| Compound | Space group | System | Theory | Lattice thermal conductivity in 100 nm grains [W/(m K)] | Lattice thermal diffusivity [mm²/s] | Heat capacity weighted anharmonic linewidth percent of frequency |
|---|---|---|---|---|---|---|
| CsFe(SO4)2 | P-3 | at 300 K | r2SCAN+U | 1.5 | 0.96 | 3.1 |